Computed values

| Compound | Space group | Case | Theory | Remark | Result |
|---|---|---|---|---|---|
| NbTe4 (niobium telluride) | #15 | Nb-site Lu, 1 out of 6 | AM05 | doubtful: it includes the strain energy of another functional's geometry | ΔE_sub -1.4 eV |
| Ti2SbS | #160 | Sb-site Ge, 1 out of 16 | DFT-LDA | doubtful: it includes the strain energy of another functional's geometry | ΔE_sub 0.1 eV |
| Ag4Al5 | P-1 | - | r2SCAN+D3(BJ)-ATM | - | near-Fermi-level density of states (DOS, window half-width ≈ 0.4 eV) 0.311 states/eV per atom |
| Li2HfCl6 (lithium hafnium chloride) | #148 | 2D sheet, 1-layer-thick film | HSE06+D3 | - | ionization potential (IP) 9.1 eV |
| MoRu3Al2 | P4/mmm | - | HSE06 hybrid DFT | - | calculated band gap 0.0 eV |
| CrCoP | Pnma | - | PET-OMat-S (machine-learned potential) | - | formation energy from the elements -0.6 eV/atom |
| LiVO2 (lithium vanadium oxide) | #141 | neutral native Li interstitial, supercell size: 32 atoms | r2SCAN meta-GGA | - | greatest distance moved by any host atom 0.479 Å |
| Bi2O2BrI | #99 | - | rVV10 | - | directionally averaged hole effective mass (harmonic mean) 0.728 m0; isotropic shear modulus μ (Hill approximation) 21.83 GPa; Young's modulus (Voigt–Reuss–Hill average) 55.21 GPa; second-order elastic constant C11 105.4 GPa; second-order elastic constant C12 47.93 GPa |
| Ni2Pd4AgBi | P4/mmm | - | PET-OMat-S (machine-learned potential) | - | average volume per atom 16 A^3/atom |
| Ti3SiO | #63 | O-site F, 1 out of 6 | r2SCAN meta-GGA | - | near-Fermi-level density of states (DOS, window half-width ≈ 0.4 eV) 0.489 states/eV per atom |
| CoCuSn6 intermetallic | #148 | (10-10) facet, d_slab = 3.5 Å | GGA-PBEsol | - | workfunction 4.4 eV |
| YCuSi (yttrium copper silicide) | #194 | (11-20) facet, d_slab = 4.1 Å | MACE-MPA-0 (machine-learned potential) | - | surface formation energy 1.5 J/m² |
| Mg2AgGaSe4 (magnesium silver gallium selenide) | #121 | (100) facet, d_slab = 6.0 Å | mBEEF | doubtful: it includes the strain energy of another functional's geometry | surface formation energy 0.6 J/m² |
| Fe2Ni3Pt4 intermetallic | #42 | - | MS-B86bl | doubtful: it includes the strain energy of another functional's geometry | formation energy from the elements -0.2 eV/atom |
| Sc2C (scandium carbide) | #164 | Sc-site Nb, 1 out of 18 | GGA-PBEsol | - | near-Fermi-level density of states (DOS, window half-width ≈ 0.4 eV) 0.843 states/eV per atom |
| SrMg11Ni intermetallic | #2 | neutral native Ni interstitial, pure-element reservoirs, 26-atom supercell | SevenNet-l3i5 (machine-learned potential) | - | ΔEf 0.1 eV |
| FeMnCo2Ni8 intermetallic | #162 | - | r2SCAN+rVV10 | - | magnetic moment per atom 1.3 Bohr magnetons per atom |
| NiSeO4 | Cmcm | S substituting for Se, 1 in 6 | PBEsol+SOC | - | total spin moment ms of the cell 11.98 Bohr magnetons; max. atomic spin moment ms 1.596 Bohr magnetons; magnitude of the largest atomic orbital magnetic moment 0.168 Bohr magnetons |
| Rh3Cu intermetallic | #12 | - | r2SCAN meta-GGA | - | near-Fermi-level density of states (DOS, window half-width ≈ 0.4 eV) 1.390 states/eV per atom |
| LaCu2GaGe (lanthanum copper gallium germanide) | #107 | - | r2SCAN+SOC | - | near-Fermi-level density of states (DOS, window half-width ≈ 0.4 eV) 0.369 states/eV per atom |
| Ta2Co3Cu3 intermetallic | #8 | (010) facet, d_slab = 9.0 Å | r2SCAN meta-GGA | - | workfunction 4.5 eV |
| TiRhCu intermetallic | #63 | - | PET-OMat-S (machine-learned potential) | - | formation energy from the elements -0.4 eV/atom |
| NbSn2 intermetallic | #139 | - | PBEsol+DMFT | - | highest long-lived on-site d-electron moment in the paramagnetic (PM) phase 0.108 Bohr magnetons; maximum instantaneous local moment of a d shell 1.780 Bohr magnetons; m*/m_band 1.112 |
| IrPd3Ge2Si2 | #6 | Ge-site As (site 2 of 2), As doping level: 25% | DFT-LDA | - | near-Fermi-level density of states (DOS, window half-width ≈ 0.4 eV) 0.292 states/eV per atom |
| Rb2NaZrOF5 | #107 | - | r2SCAN meta-GGA | - | lattice constant a 6.123 Å; cell parameter along the c axis 8.753 Å; mass density 4.009 g/cm³; mean distance to the closest neighbouring atom 2.251 Å; minimum interatomic distance 1.858 Å |
| Ca2CuO3 (calcium copper oxide) | #71 | Cu-site Li, 1 out of 5 | HISS | - | near-Fermi-level density of states (DOS, window half-width ≈ 0.4 eV) 0.095 states/eV per atom |
| V3Ru2Fe2 intermetallic | #166 | (0001) facet, d_slab = 11.8 Å | r2SCAN meta-GGA | doubtful | surface formation energy 2.7 J/m² |
| LaIrGe2 (lanthanum iridium germanide) | #63 | (001) facet, d_slab = 4.4 Å | r2SCAN meta-GGA | - | surface formation energy 1.1 J/m² |
| EuRhSi3 (europium rhodium silicide) | #107 | neutral Si vacancy (4-fold site), supercell size: 25 atoms | GGA-PBEsol | - | near-Fermi-level density of states (DOS, window half-width ≈ 0.4 eV) 1.474 states/eV per atom; spin polarization near the Fermi level 74.73 %; total spin moment ms of the cell 33.51 Bohr magnetons; max. atomic spin moment ms 6.626 Bohr magnetons |
| CoCu2Al8 | C2/m | (001) surface, 14.9 Å film | HSEsol | doubtful: it includes the strain energy of another functional's geometry | surface formation energy 1.3 J/m² |
| HfSeTe | #156 | Se-site As (site 1 of 4), 1 out of 16 | DFT-LDA | - | near-Fermi-level density of states (DOS, window half-width ≈ 0.4 eV) 0.237 states/eV per atom |
| Mg2PtS4 (magnesium platinum sulfide) | #74 | - | r2SCAN meta-GGA | - | mass density 4.438 g/cm³; mean distance to the closest neighbouring atom 2.405 Å; lattice constant a 7.217 Å; length of lattice vector b 7.375 Å; cell parameter along the c axis 10.46 Å; avg. distance from Pt to its 6 NNs 2.416 Å |